Computed values

formula	space group	method	result
Lu3Ru2Cu	P4/mmm	DFT (r2SCAN)	imaginary part of the interband dielectric function at 3 eV 8.9; imaginary part of the interband dielectric function at 5 eV 11
ZrIr4Zn2Ga	P4/mmm	DFT (r2SCAN)	imaginary part of the interband dielectric function at 0.5 eV 23; imaginary part of the interband dielectric function at 0.75 eV 17; imaginary part of the interband dielectric function at 1 eV 15; imaginary part of the interband dielectric function at 1.25 eV 16; imaginary part of the interband dielectric function at 1.5 eV 18; imaginary part of the interband dielectric function at 2 eV 16
Sr2Pd2ZnAl	Ibam	DFT (r2SCAN)	imaginary part of the interband dielectric function at 0.5 eV 70; imaginary part of the interband dielectric function at 0.75 eV 36; imaginary part of the interband dielectric function at 1 eV 29; imaginary part of the interband dielectric function at 1.25 eV 23; imaginary part of the interband dielectric function at 1.5 eV 18; imaginary part of the interband dielectric function at 2 eV 12
HfMoAl	Imma	DFT (r2SCAN)	imaginary part of the interband dielectric function at 0.5 eV 62; imaginary part of the interband dielectric function at 0.75 eV 40; imaginary part of the interband dielectric function at 1 eV 41; imaginary part of the interband dielectric function at 1.25 eV 42; imaginary part of the interband dielectric function at 1.5 eV 32; imaginary part of the interband dielectric function at 2 eV 23
Y2Rh2Sb	Immm	DFT (r2SCAN)	imaginary part of the interband dielectric function at 0.5 eV 21; imaginary part of the interband dielectric function at 0.75 eV 32; imaginary part of the interband dielectric function at 1 eV 26; imaginary part of the interband dielectric function at 1.25 eV 21; imaginary part of the interband dielectric function at 1.5 eV 16; imaginary part of the interband dielectric function at 2 eV 15
Hf2C	P-3m1	DFT (r2SCAN)	imaginary part of the interband dielectric function at 3 eV 11; imaginary part of the interband dielectric function at 5 eV 7.0
Ag2Zn2Al3	C2/m	DFT (r2SCAN)	imaginary part of the interband dielectric function at 0.5 eV 97; imaginary part of the interband dielectric function at 0.75 eV 65; imaginary part of the interband dielectric function at 1 eV 62; imaginary part of the interband dielectric function at 1.25 eV 48; imaginary part of the interband dielectric function at 1.5 eV 43; imaginary part of the interband dielectric function at 2 eV 34
LaPd7Bi2	I4/mmm	DFT (r2SCAN)	imaginary part of the interband dielectric function at 3 eV 13; imaginary part of the interband dielectric function at 5 eV 7.5
Nb2MoRh	P4/mmm	DFT (r2SCAN)	imaginary part of the interband dielectric function at 0.5 eV 63; imaginary part of the interband dielectric function at 0.75 eV 52; imaginary part of the interband dielectric function at 1 eV 45; imaginary part of the interband dielectric function at 1.25 eV 44; imaginary part of the interband dielectric function at 1.5 eV 43; imaginary part of the interband dielectric function at 2 eV 46
TiNbNi2Si4	P4mm	DFT (r2SCAN)	imaginary part of the interband dielectric function at 3 eV 15; imaginary part of the interband dielectric function at 5 eV 13
LuNiGe3	Cmmm	DFT (r2SCAN)	imaginary part of the interband dielectric function at 3 eV 16; imaginary part of the interband dielectric function at 5 eV 12
Rb2CdPuO6	Fm-3m	DFT (r2SCAN)	imaginary part of the interband dielectric function at 0.5 eV 5.1; imaginary part of the interband dielectric function at 0.75 eV 6.5; imaginary part of the interband dielectric function at 1 eV 1.1; imaginary part of the interband dielectric function at 1.25 eV 0.08; imaginary part of the interband dielectric function at 1.5 eV 0.31; imaginary part of the interband dielectric function at 2 eV 0.44
BaCu2Al3	P6/mmm	DFT (r2SCAN)	imaginary part of the interband dielectric function at 3 eV 12; imaginary part of the interband dielectric function at 5 eV 6.6
YAg2SnCl8	P2/m	r2SCAN+rVV10	imaginary part of the interband dielectric function at 0.5 eV 0.01; imaginary part of the interband dielectric function at 0.75 eV 0.68; imaginary part of the interband dielectric function at 1 eV 0.42; imaginary part of the interband dielectric function at 1.25 eV 1.5; imaginary part of the interband dielectric function at 1.5 eV 2.2; imaginary part of the interband dielectric function at 2 eV 0.37
ScMnPt6	P4/mmm	DFT (r2SCAN)	imaginary part of the interband dielectric function at 0.5 eV 45; imaginary part of the interband dielectric function at 0.75 eV 41; imaginary part of the interband dielectric function at 1 eV 34; imaginary part of the interband dielectric function at 1.25 eV 30; imaginary part of the interband dielectric function at 1.5 eV 25; imaginary part of the interband dielectric function at 2 eV 27
Rh5AgZn6	Immm	DFT (r2SCAN)	imaginary part of the interband dielectric function at 3 eV 9.8; imaginary part of the interband dielectric function at 5 eV 7.3
Ba2SrCaAg	P4/mmm	DFT (r2SCAN)	imaginary part of the interband dielectric function at 3 eV 2.9; imaginary part of the interband dielectric function at 5 eV 1.8
Sc2ZrNbN4	P2/m	DFT (r2SCAN)	imaginary part of the interband dielectric function at 3 eV 2.7; imaginary part of the interband dielectric function at 5 eV 5.4
WPd3Pt4	I4/mmm	DFT (r2SCAN)	imaginary part of the interband dielectric function at 0.5 eV 137; imaginary part of the interband dielectric function at 0.75 eV 90; imaginary part of the interband dielectric function at 1 eV 71; imaginary part of the interband dielectric function at 1.25 eV 59; imaginary part of the interband dielectric function at 1.5 eV 52; imaginary part of the interband dielectric function at 2 eV 28
Cs2Yb2SbP	P4mm	r2SCAN+rVV10	imaginary part of the interband dielectric function at 0.5 eV 2.7; imaginary part of the interband dielectric function at 0.75 eV 5.5; imaginary part of the interband dielectric function at 1 eV 7.6; imaginary part of the interband dielectric function at 1.25 eV 3.2; imaginary part of the interband dielectric function at 1.5 eV 2.6; imaginary part of the interband dielectric function at 2 eV 1.3
Sc3HfPd4	R-3m	DFT (r2SCAN)	imaginary part of the interband dielectric function at 0.5 eV 74; imaginary part of the interband dielectric function at 0.75 eV 21; imaginary part of the interband dielectric function at 1 eV 16; imaginary part of the interband dielectric function at 1.25 eV 14; imaginary part of the interband dielectric function at 1.5 eV 8.1; imaginary part of the interband dielectric function at 2 eV 5.8
Zr2GaP	P21/m	DFT (r2SCAN)	imaginary part of the interband dielectric function at 3 eV 14; imaginary part of the interband dielectric function at 5 eV 11
Mg8ZnAl2	Immm	DFT (r2SCAN)	imaginary part of the interband dielectric function at 3 eV 6.3; imaginary part of the interband dielectric function at 5 eV 1.0
Sr2Pd15Bi2	R-3m	DFT (r2SCAN)	imaginary part of the interband dielectric function at 3 eV 12; imaginary part of the interband dielectric function at 5 eV 5.1